DFT results

Task: estimate the DFT-LDA result for a neutral Te-site vacancy (site 2 of 3) in Sc<sub>5</sub>SbTe<sub>5</sub> (P-1) (33-atom cell, μ<sub>i</sub> = μ<sub>i</sub>(pure element)) (remark: doubtful: it includes the strain energy of another functional's geometry).
Answer: formation enthalpy 3.93 eV

Q: What does HSE06 hybrid DFT give for a neutral O-site vacancy (site 5 of 8) in ordered Cd<sub>0.125</sub>Zn<sub>0.875</sub>O (P3m1) (64-atom cell, μ<sub>i</sub> = μ<sub>i</sub>(pure element)) (remark: doubtful: it includes the strain energy of another functional's geometry)?
A: The formation enthalpy is 4.06 eV.

Task: estimate the r²SCAN+D3(BJ) result for a neutral O-site vacancy (site 3 of 4) in alpha-copper pyroarsenate (44-atom cell, μ<sub>i</sub> = μ<sub>i</sub>(pure element)) (remark: not the ground state; doubtful: it includes the strain energy of another functional's geometry).
Answer: formation enthalpy 2.02 eV

Q: What does DFT (PBEsol) give for a neutral Ca-site vacancy (next to 6 Au, 2 Ca and 6 Sn) in Sn<sub>2</sub>Au<sub>3</sub>Ca<sub>2</sub> (C2/m) (42-atom cell, μ<sub>i</sub> = μ<sub>i</sub>(pure element))?
A: The formation enthalpy is 3.01 eV.

Q: What does PET-OMat-S+D3(BJ) (machine-learned potential) give for a neutral interstitial H atom in ordered MoS<sub>1.5</sub>Te<sub>0.5</sub> (P2/m) (24-atom cell, μ<sub>i</sub> = μ<sub>i</sub>(pure element))?
A: The formation enthalpy is 0.57 eV.

Task: estimate the DFT (PBEsol) result for a neutral P-on-As antisite (site 2 of 3) in Ga4Al2P3As3 (Pm) (24-atom cell, from the pure elements).
Answer: formation enthalpy -0.21 eV

Q: What does r2SCAN meta-GGA give for a neutral Ru-on-Y antisite defect in Ru<sub>4</sub>YLa (F-43m) (24-atom cell, μ<sub>i</sub> = μ<sub>i</sub>(pure element))?
A: The formation enthalpy is 3.58 eV.

Q: What does BEEF-vdW give for a neutral P-site vacancy (site 3 of 3) in AsP<sub>3</sub> (R3m) (As-rich environment, 64 atoms per supercell) (remark: doubtful: it includes the strain energy of another functional's geometry)?
A: The formation enthalpy is 1.03 eV.

Q: What does DFT (PBEsol) give for a neutral Ge-site vacancy (site 1 of 5) in ordered Ge<sub>1.25</sub>Si<sub>1.75</sub>C (P1) (32-atom cell, μ<sub>i</sub> = μ<sub>i</sub>(pure element)) (remark: doubtful: a label or description may not fit the structure that was computed)?
A: The formation enthalpy is 0.09 eV.

Task: estimate the r2SCAN meta-GGA result for a neutral C-site vacancy in ZnTi<sub>3</sub>CN (P-3m1) (48-atom cell, μ<sub>i</sub> = μ<sub>i</sub>(pure element)).
Answer: formation enthalpy 2.65 eV

Task: estimate the MACE-MPA-0 (machine-learned potential) result for a neutral Ni-on-Al antisite defect (4-fold site) in Al<sub>6</sub>Zn<sub>2</sub>Ni (P31m) (27-atom cell, μ<sub>i</sub> = μ<sub>i</sub>(pure element)).
Answer: formation enthalpy -0.44 eV

Q: What does HSE06 hybrid DFT give for a neutral In-site vacancy in InCu<sub>2</sub>Ce (Fm-3m) (32-atom cell, μ<sub>i</sub> = μ<sub>i</sub>(pure element)) (remark: doubtful: it includes the strain energy of another functional's geometry)?
A: The formation enthalpy is 4.34 eV.

Q: What does r2SCAN meta-GGA give for a neutral Au-on-Ga antisite defect (8-fold site) in Ga<sub>3</sub>Au<sub>4</sub>La (P4/mmm) (32-atom cell, μ<sub>i</sub> = μ<sub>i</sub>(pure element))?
A: The formation enthalpy is 0.72 eV.

Q: What does PET-MAD-S 1.6+D3(BJ) (machine-learned potential) give for a neutral S-on-Te antisite defect (next to 1 S, 3 Sb and 2 Te) in InSb<sub>3</sub>S<sub>2</sub>Te<sub>4</sub> (P1) (30-atom cell, μ<sub>i</sub> = μ<sub>i</sub>(pure element))?
A: The formation enthalpy is -0.20 eV.

Q: What does PET-OMAD-S (machine-learned potential) give for a neutral Ga-on-B antisite defect (site 1 of 2) in GaBAs<sub>2</sub> (Fmm2) (32-atom cell, μ<sub>i</sub> = μ<sub>i</sub>(pure element))?
A: The formation enthalpy is -0.44 eV.

Q: What does HSE06 hybrid DFT give for a neutral Ca-on-Rh antisite defect in RhCa<sub>2</sub>N<sub>2</sub> (I4/mmm) (25-atom cell, μ<sub>i</sub> = μ<sub>i</sub>(pure element)) (remark: doubtful: it includes the strain energy of another functional's geometry)?
A: The formation enthalpy is 0.21 eV.

Q: What does DFT (PBEsol) give for a neutral Sr-on-Au antisite defect in AuSr<sub>2</sub> (I4/mcm) (Au-rich environment, 24 atoms per supercell)?
A: The formation enthalpy is 3.31 eV.

Q: What does PET-OMat-S (machine-learned potential) give for a neutral Ni-site vacancy (site 2 of 2) in Ni<sub>3</sub>Pd<sub>2</sub>GeSi<sub>3</sub> (Amm2) (36-atom cell, μ<sub>i</sub> = μ<sub>i</sub>(pure element))?
A: The formation enthalpy is 1.14 eV.

Task: estimate the r2SCAN meta-GGA result for a neutral I-on-Cl antisite defect in ordered InCl<sub>0.25</sub>I<sub>0.75</sub> (Cmmm) (32-atom cell, μ<sub>i</sub> = μ<sub>i</sub>(pure element)) (remark: doubtful: the cell's symmetry or starting geometry may have kept it from a lower structure).
Answer: formation enthalpy 0.47 eV

Q: What does PET-MAD-S 1.6 (machine-learned potential) give for a neutral Nb-on-Ti antisite defect in Nb<sub>2</sub>Ti<sub>3</sub>Ge<sub>3</sub> (P6<sub>3</sub>/mcm) (32-atom cell, μ<sub>i</sub> = μ<sub>i</sub>(pure element))?
A: The formation enthalpy is 0.43 eV.

Q: What does DFT (PBEsol) give for a neutral Ge vacancy (site 1 of 4) in Sn3Ge4Se2Te5 (Cm) (42-atom cell, from the pure elements)?
A: The formation enthalpy is 0.35 eV.

Q: What does DFT (PBEsol) give for a neutral Zn interstitial in GaZnBa (P-6m2) (24-atom cell, μ<sub>i</sub> = μ<sub>i</sub>(pure element))?
A: The formation enthalpy is 0.46 eV.

Q: What does r²SCAN+D3(BJ) give for a neutral Te-on-Cl antisite in SbTeCl (P3m1) (27-atom cell, from the pure elements) (remark: doubtful)?
A: The formation enthalpy is 1.74 eV.

Task: estimate the AM05 result for a neutral Li vacancy in KNaLi2S2 (P4mm) (24-atom cell, from the pure elements) (remark: doubtful: it includes the strain energy of another functional's geometry).
Answer: formation enthalpy 3.19 eV